Simulation summary

DFT-r2SCAN predicts that Zr2Fe2Ir2GaAl (P-4m2, no. 115) has a principal component of the electric field gradient at the iridium site of -1.94 ×10²¹ V/m², a quadrupole asymmetry parameter for iridium of 0.31, an Ir quadrupolar coupling magnitude of 38.2 MHz and a position of the highest-frequency peak in the iridium NQR spectrum of 19.4 MHz.

DFT-r2SCAN gives the 193Ir nuclear gamma resonance (NGR) spectrum of K4Rh3IrSe8 (R-3m, no. 166) a Mössbauer quadrupole splitting of iridium of 1.18 mm/s, a principal component of the electric field gradient at the iridium site of 7.62 ×10²¹ V/m² and a quadrupole asymmetry parameter for iridium of 0.00.

DFT-r2SCAN gives Sr3Pd2Au9 (Immm) a quadrupole asymmetry parameter for palladium of 0.16.

r²SCAN + spin-orbit coupling predicts that Cr2AlB6 (P6/mmm, no. 191) has a Cr orbital moment for magnetization along the c axis of 0.000 μB and a μ_orb of Cr (spins ∥ a) of -0.015 μB.

r²SCAN+rVV10 predicts that CuGaTe2 (R3m, no. 160) has a vibrational contribution to the free energy at 200 K of -9 meV atom⁻¹.

r²SCAN + spin-orbit coupling gives VNiIrGa (I-4m2) a magnetic anisotropy constant K of 0.54 MJ/m³, an E_MCA of 0.087 meV per magnetic atom, an anisotropy field of 6.1 T, a magnetic hardness parameter of 3.72 and an upper bound on (BH)_max of 10 kJ/m³.

DFT-r2SCAN gives the 197Au nuclear gamma resonance (NGR) spectrum of Ag2Au2Sb (P4/mbm, no. 127) a Mössbauer quadrupole splitting of gold of 0.62 mm/s, a principal component of the electric field gradient at the gold site of 5.60 ×10²¹ V/m² and a quadrupole asymmetry parameter for gold of 0.48.

r²SCAN+U+rVV10 gives MnAsF2 (P2_1/m, no. 11) a V/N of 18.1 Å³ per atom.

DFT-r2SCAN predicts that Sr6AlIr2O12 (C2/m, no. 12) has a principal component of the electric field gradient at the iridium site of -1.59 ×10²¹ V/m² and a quadrupole asymmetry parameter for iridium of 0.88.

DFT-HSE06 predicts that Cs3ThPu2Se6 (C2/m, no. 12) has a theoretical energy band gap of 0.34 eV.

DFT-r2SCAN predicts that La2IrPd3Ge4 (P4mm, no. 99) has a principal component of the electric field gradient at the iridium site of 1.30 ×10²¹ V/m², a quadrupole asymmetry parameter for iridium of 0.00, an Ir quadrupolar coupling magnitude of 25.6 MHz and a position of the highest-frequency peak in the iridium NQR spectrum of 12.8 MHz.

r²SCAN+U shifted to the HSE06 gap gives FeV4O12 (P1, no. 1) a RI at 589 nm (vibration direction 13° from a) of 2.15, a 589 nm refractive index along an indicatrix axis inclined at 40° to b of 2.21 and a principal refractive index at 589 nm (axis inclined 43° to c) of 2.38.

DFT-r2SCAN predicts that Ba2BiScO6 (Fm-3m) (at 300 K) has a frequency below which phonons contribute 50% of κ_L of 92 cm^-1 and a frequency below which phonons contribute 90% of κ_L of 279 cm^-1.

r²SCAN with HSE06 band edges predicts that Ta replacing Nb (Ta(Nb)) in Nb2P4O15 (P2_1, no. 4) (site 2a at 0.2 0 0.4, in the growth that favours it most) (remark: further charges may be stable) has a ΔE_f(q = 0) with the Fermi energy at the VBM of 0.22 eV.

DFT-r2SCAN gives the 4H-SiC–a-Al0.9Si0.1N1.03 interface (remark: a learned potential made the glass) a ρ (insulator) of 3.076 g/cm3 and an electronic dielectric constant of the gate insulator of 4.421.

r²SCAN+rVV10 and r²SCAN gives Cs2AgVS4 (Fddd, no. 70) a hole polaron effective mass of 4.5 m_e.

r²SCAN + spin-orbit coupling predicts that BaS3 (P2_12_12, no. 18) (remark: The undoped crystal's own electrons and holes change the coefficient by 10 μV/K or more up to 10¹⁸ per cm³ at 900 K, and the second set's often at heavier doping and lower temperature too. Those values hang on the gap, and on giving electrons and holes the same relaxation time. r2SCAN usually makes a gap too narrow. HSE06 gives these bands a gap of 1.98 eV) has an undoped electrical conductivity over relaxation time along the a axis at 600 K of 1.3e-05 ×10¹⁸ per Ω m s, a σ_bb/τ at zero doping and T = 600 K of 0.00010 ×10¹⁸ per Ω m s and a σ_cc/τ at zero doping and T = 600 K of 4.1e-05 ×10¹⁸ per Ω m s.

GW (G₀W₀@r²SCAN) gives Ca2CuZn2P3 (P6_3/mmc, no. 194) a theoretical energy band gap of 1.12 eV.

DFT-r2SCAN predicts that Rb3KHg2F9 (P-3m1) has a T_Curie of 106 K and an energy span of the magnon dispersion of 1200 meV.

r²SCAN + spin-orbit coupling predicts that RbFeMo2O8 (P-3, no. 147) has a Fe orbital moment for magnetization along [−0.09 −0.11 1] of 0.011 μB and a Fe orbital moment for magnetization along [1 −0.07 0.01] of 0.011 μB.

r²SCAN with HSE06 band edges gives Fe replacing Hf (Fe(Hf)) in Ba2HfTiO6 (P4mm, no. 99) a double acceptor level (-1/-2) above E_v of 3.13 eV and a double acceptor level (-1/-2) below E_c of 0.93 eV.

r²SCAN + spin-orbit coupling predicts that VRh4Zn3 (Pmmm) has a magnetic anisotropy constant K of 0.0001 MJ/m³ and an E_MCA of 0.0001 meV per magnetic atom.

DFT-r2SCAN gives ε1-Cu3Ge a spectral width of the indefinite-permittivity range of 0.00 eV.

DFT-r2SCAN predicts that LaIrAs (I4_1md, no. 109) has a principal component of the electric field gradient at the iridium site of 38.5 ×10²¹ V/m² and a quadrupole asymmetry parameter for iridium of 0.24.